r2SCAN predicts that PbMg<sub>2</sub>GePAs<sub>3</sub> (P1, no. 1) has a calculated band-gap energy of 0.82 eV.